First-principles data

a 6-atom Mg cluster on graphene, lowest flat-lying form by r2SCAN+rVV10 (remark: the flat form may be barely stable, or a saddle) -> shortest Mg-Mg distance within the cluster 3.03 Å, shortest distance to a surface C atom 3.10 Å, net Bader charge on the cluster 1.19 e, net Hirshfeld spin moment on the cluster 1.0 μB, adhesion energy against the free cluster frozen in this shape (positive if bound) 1.34 eV
3-atom magnesium cluster on the (110) surface of tungsten, lowest-energy 3D or upright configuration by r2SCAN+rVV10 (remark: the program warned about an electronic state) -> shortest Mg-Mg distance within the cluster 2.99 Å, shortest distance to a surface W atom 2.82 Å, net Bader charge on the cluster 1.28 e, net Hirshfeld spin moment on the cluster 0.0 μB, adhesion energy against the free cluster frozen in this shape (positive if bound) 3.17 eV